Calculated properties

## a-Si3N4 surface bearing 4.3 NH2 groups and 4.3 NH groups per nm², reaction N-H* + Rh(acac)3 → N-Rh(acac)2* + Hacac (Rh(acac)3 = tris(acetylacetonato)rhodium), cell footprint 2.33 nm², gas pressure set to 10 Pa
transition-state theory on r²SCAN+rVV10 results
remark: this method missed its lab check on sticking probabilities; a lower path may exist; its edge-sharing tetrahedra may be unusually reactive; one patch of a glass that a learned potential made; the slab has a lower form
Arrhenius activation energy for reaction from the adsorbed state (250 °C): 1.64 eV
log10(ν / s⁻¹) of the reaction out of the adsorbed state at 250 °C: 12.3
log10(k/s⁻¹) from the adsorbed state at 250 °C: -3.5
base-10 logarithm of the reverse rate coefficient in s⁻¹ at 250 °C: 7.0
log10 of the reactive sticking coefficient at 250 °C: -13.4

## bare copper(111), reaction RuO4 → RuO3* + O* at a full inhibitor layer of butyl(dimethylamino)dimethylsilane (bound by SiMe2(nBu)(NMe2) → SiC8H20N* + ½ H2; 1.3 per nm²), less one molecule per cell,, cell footprint 1.48 nm², gas pressure set to 10 Pa
transition-state theory on r²SCAN+rVV10 results
remark: not checked against measurements; with estimated vibrations
Arrhenius activation energy for reaction from the adsorbed state (250 °C): 0.81 eV
log10(ν / s⁻¹) of the reaction out of the adsorbed state at 250 °C: 13.2
log10(k/s⁻¹) from the adsorbed state at 250 °C: 5.4
base-10 logarithm of the reverse rate coefficient in s⁻¹ at 250 °C: 8.0
log10 of the forward rate per site in s⁻¹ at 250 °C, ignoring the reverse reaction: 4.2

## wurtzite-structure (B4) CoO(0001) with 5.7 bridging OH per nm², standing in for the native oxide of cobalt, reaction O-H* + HfCl4 → O-HfCl3* + HCl at a full inhibitor layer of (dimethylamino)trimethylsilane (bound by SiMe3(NMe2) + H* → SiC3H9* + C2H7N; 2.8 per nm²), less one molecule per cell,, cell footprint 1.40 nm², gas pressure set to 10 Pa
transition-state theory on optB88-vdW//r²SCAN+rVV10 results
remark: not checked against measurements; from a constrained structure, not a true saddle; the products lie above the transition state; this method nearly closes the oxide's gap; with estimated vibrations
Arrhenius activation energy for reaction from the adsorbed state (250 °C): 0.94 eV
log10(k/s⁻¹) from the adsorbed state at 250 °C: 4.1
log10 of the reactive sticking coefficient at 250 °C: 0.0

## bare tungsten(110), reaction AlMe2(OiPr) → AlC4H10O* + CH3* (AlMe2(OiPr) = isopropoxodimethylaluminium) at a full inhibitor layer of butanethiol (bound by BuSH → C4H9S* + ½ H2; 6.1 per nm²), cell footprint 1.48 nm², gas pressure set to 10 Pa
transition-state theory on rev-vdW-DF2//r²SCAN+rVV10 results
remark: not checked against measurements; from a constrained structure, not a true saddle; the inhibitors move aside, over an unknown barrier; the top may be a constrained point on the way into the layer; with estimated vibrations
Arrhenius activation energy for reaction from the adsorbed state (250 °C): 3.60 eV
log10(k/s⁻¹) from the adsorbed state at 250 °C: -23.9
log10 of the reactive sticking coefficient at 250 °C: -39.4

## TiN(111) ending in a complete oxygen layer at the would-be nitrogen sites, with every third O atom bonded to H, reaction Mo(PhEt)2 → MoC8H10(H)* + C8H10* (addition of the surface's O-H to its PhEt ligand and its Mo, with what it took from the surface in brackets, in which further bonds part too; Mo(PhEt)2 = bis(ethylbenzene)molybdenum), cell footprint 1.62 nm², gas pressure set to 10 Pa
transition-state theory on rev-vdW-DF2//r²SCAN+rVV10 results
remark: this method missed its lab check on sticking probabilities
Arrhenius activation energy for reaction from the adsorbed state (250 °C): 1.90 eV
log10(k/s⁻¹) from the adsorbed state at 250 °C: -4.9
base-10 logarithm of the reverse rate coefficient in s⁻¹ at 250 °C: -6.1
log10 of the reactive sticking coefficient at 250 °C: -13.2

## bare Mo(110), reaction Mo(MeCp)(CO)2(NO) → O* + C8H7MoNO2* (Mo(MeCp)(CO)2(NO) = dicarbonyl(methylcyclopentadienyl)(nitrosyl)molybdenum) at a full inhibitor layer of aniline (bound by aniline → C6H6N* + ½ H2; 2.6 per nm²), 1.54 nm² cell, gas at 10 Pa
transition-state theory on rev-vdW-DF2//r²SCAN+rVV10 results
remark: not checked against measurements; other bonds change too; the inhibitors move aside, over an unknown barrier; with estimated vibrations
Arrhenius activation energy for reaction from the adsorbed state (250 °C): 0.47 eV
log10(k/s⁻¹) from the adsorbed state at 250 °C: 5.1
log10 of the forward rate per site in s⁻¹ at 250 °C, ignoring the reverse reaction: -3.7

## Si(100)-(2×1), with one H on each dimer atom, carrying the product of Si-H* + Mo(NMe2)4 → Si-Mo(NMe2)3* + HNMe2, reaction Mo(NMe2)3* + H2 → MoH(NMe2)2* + HNMe2, 1.18 nm² cell, gas at 10 Pa
transition-state theory on HSE06-D3(BJ)//r²SCAN+rVV10 results
remark: not checked against measurements; a lower path may exist; the precursor's own reaction is doubtful
Arrhenius activation energy for reaction from the adsorbed state (250 °C): 0.99 eV
log10(k/s⁻¹) from the adsorbed state at 250 °C: 4.2
base-10 logarithm of the reverse rate coefficient in s⁻¹ at 250 °C: 6.4
log10 of the reactive sticking coefficient at 250 °C: -11.4

## amorphous SiO2 film surface with an areal OH density of 4.1/nm², reaction O-H* + Hf(NMe2)4 → O-Hf(NMe2)3* + HNMe2 (Hf(NMe2)4 = tetrakis(dimethylamido)hafnium) at a full inhibitor layer of (dimethylamino)dimethyl(octyl)silane (bound by SiMe2(nOct)(NMe2) + H* → SiC10H23* + C2H7N; 2.8 per nm²), less one molecule per cell,, cell footprint 1.45 nm², gas pressure set to 10 Pa
transition-state theory on r²SCAN+rVV10 results
remark: not checked against measurements; one patch of a glass that a learned potential made; the reference layer relaxed to a lower form; the slab has a lower form; with estimated vibrations
Arrhenius activation energy for reaction from the adsorbed state (250 °C): 0.60 eV
log10(ν / s⁻¹) of the reaction out of the adsorbed state at 250 °C: 8.9
log10(k/s⁻¹) from the adsorbed state at 250 °C: 3.1
base-10 logarithm of the reverse rate coefficient in s⁻¹ at 250 °C: 2.0
log10 of the reactive sticking coefficient at 250 °C: -8.8

## amorphous HfO2 film surface with an areal OH density of 6.7/nm², reaction O-H* + GaMe3 → O-GaMe2* + CH4 (GaMe3 = trimethylgallium) at a full inhibitor layer of (dimethylamino)trimethylsilane (bound by SiMe3(NMe2) + H* → SiC3H9* + C2H7N; 2.5 per nm²), cell footprint 1.19 nm², gas pressure set to 10 Pa
transition-state theory on r²SCAN+rVV10 results
remark: not checked against measurements; one patch of a glass that a learned potential made; with estimated vibrations
Arrhenius activation energy for reaction from the adsorbed state (250 °C): 0.59 eV
log10(ν / s⁻¹) of the reaction out of the adsorbed state at 250 °C: 13.1
log10(k/s⁻¹) from the adsorbed state at 250 °C: 7.5
base-10 logarithm of the reverse rate coefficient in s⁻¹ at 250 °C: -4.0
log10 of the reactive sticking coefficient at 250 °C: -5.7

## bare ruthenium(0001), reaction [C3H3N2]* + HfCl4 → Cl* + [C3H3N2]HfCl3* at a full inhibitor layer of imidazole (bound by imidazole → C3H3N2* + ½ H2; 4.4 per nm²), cell footprint 1.57 nm², gas pressure set to 10 Pa
transition-state theory on rev-vdW-DF2//r²SCAN+rVV10 results
remark: not checked against measurements; from a constrained structure, not a true saddle; the top may be a constrained point on the way into the layer; with estimated vibrations
Arrhenius activation energy for reaction from the adsorbed state (250 °C): 1.30 eV
log10(k/s⁻¹) from the adsorbed state at 250 °C: 0.6
base-10 logarithm of the reverse rate coefficient in s⁻¹ at 250 °C: 0.3
log10 of the forward rate per site in s⁻¹ at 250 °C, ignoring the reverse reaction: 0.1

## amorphous MoO3 with 4.1 OH per nm² (a model of molybdenum's native oxide), reaction O-H* + Ru(EtCp)2 → O-Ru(EtCp)* + EtCpH (Ru(EtCp)2 = bis(ethylcyclopentadienyl)ruthenium) at a full inhibitor layer of (dimethylamino)trimethylsilane (bound by SiMe3(NMe2) + H* → SiC3H9* + C2H7N; 2.7 per nm²), less one molecule per cell,, 1.46 nm² cell, gas at 10 Pa
transition-state theory on rev-vdW-DF2//r²SCAN+rVV10 results
remark: not checked against measurements; a lower path may exist; from a constrained structure, not a true saddle; one patch of a glass that a learned potential made; with estimated vibrations
Arrhenius activation energy for reaction from the adsorbed state (250 °C): 2.41 eV
log10(k/s⁻¹) from the adsorbed state at 250 °C: -10.0
base-10 logarithm of the reverse rate coefficient in s⁻¹ at 250 °C: 0.5
log10 of the reactive sticking coefficient at 250 °C: -19.0

## amorphous InGaZnO4 film surface with an areal OH density of 6.9/nm², reaction Ru(dmbd)(CO)3 → Ru(dmbd)(CO)2* + CO (Ru(dmbd)(CO)3 = tricarbonyl(2,3-dimethylbutadiene)ruthenium), cell footprint 1.16 nm², gas pressure set to 10 Pa
transition-state theory on HSE06-D3(BJ)//r²SCAN+rVV10 results
remark: r2SCAN+rVV10 missed its lab check on sticking probabilities; one patch of a glass that a learned potential made; the slab has a lower form
Arrhenius activation energy for reaction from the adsorbed state (250 °C): 1.64 eV
log10(k/s⁻¹) from the adsorbed state at 250 °C: -3.1
base-10 logarithm of the reverse rate coefficient in s⁻¹ at 250 °C: 6.2
log10 of the reactive sticking coefficient at 250 °C: -13.0

## bare TaN(100), cubic phase, distorted, reaction MoCl5 → MoCl4* + Cl*, cell footprint 1.54 nm², gas pressure set to 10 Pa
transition-state theory on rev-vdW-DF2//r²SCAN+rVV10 results
remark: this method missed its lab check on sticking probabilities; from a constrained structure, not a true saddle; includes a rearrangement of the surface; its electronic state is in doubt; the ideal slab's distortion is peculiar to this cell; with estimated vibrations
Arrhenius activation energy for reaction from the adsorbed state (250 °C): 0.52 eV
log10(k/s⁻¹) from the adsorbed state at 250 °C: 7.6

## amorphous Al2O3 film surface with an areal OH density of 7.2/nm², reaction O-H* + MoO2Cl2 → O-MoO2Cl* + HCl at a full inhibitor layer of (dimethylamino)dimethyl(3,3,3-trifluoropropyl)silane (bound by SiMe2(C2H4CF3)(NMe2) + H* → SiC5H10F3* + C2H7N; 1.8 per nm²), cell footprint 1.11 nm², gas pressure set to 10 Pa
transition-state theory on ωB97M-V//r²SCAN+rVV10 results
remark: not checked against measurements; from a constrained structure, not a true saddle; one patch of a glass that a learned potential made; the slab has a lower form; with estimated vibrations
Arrhenius activation energy for reaction from the adsorbed state (400 °C): 0.76 eV
log10(k/s⁻¹) from the adsorbed state at 400 °C: 4.8
log10 of the reactive sticking coefficient at 400 °C: -9.5

## a-TiO2 with chemisorbed Mo(NMe2)3 (OH: 4.1 nm⁻², bound through O, formed from Mo(NMe2)4 + O-H* with HNMe2 released), reaction Mo(NMe2)3* + H2 → MoH(NMe2)2* + HNMe2, cell footprint 1.46 nm², gas pressure set to 10 Pa
transition-state theory on optB88-vdW//r²SCAN+rVV10 results
remark: not checked against measurements; a lower path may exist; one patch of a glass that a learned potential made; the precursor's own reaction is doubtful
Arrhenius activation energy for reaction from the adsorbed state (250 °C): 0.87 eV
log10(k/s⁻¹) from the adsorbed state at 250 °C: 1.2
base-10 logarithm of the reverse rate coefficient in s⁻¹ at 250 °C: 6.8
log10 of the forward rate per site in s⁻¹ at 250 °C, ignoring the reverse reaction: -6.2

## hydroxylated rutile SnO2(110), with 4.7 terminal OH and 4.7 bridging OH per nm², reaction Mo(CO)6 → Mo(CO)5* + CO, 1.29 nm² cell, gas at 10 Pa
transition-state theory on r²SCAN+rVV10 results
remark: this method missed its lab check on sticking probabilities; sensitive to the slab's thickness
Arrhenius activation energy for reaction from the adsorbed state (250 °C): 1.23 eV
log10(ν / s⁻¹) of the reaction out of the adsorbed state at 250 °C: 13.1
log10(k/s⁻¹) from the adsorbed state at 250 °C: 1.3
base-10 logarithm of the reverse rate coefficient in s⁻¹ at 250 °C: 9.3
log10 of the reactive sticking coefficient at 250 °C: -12.1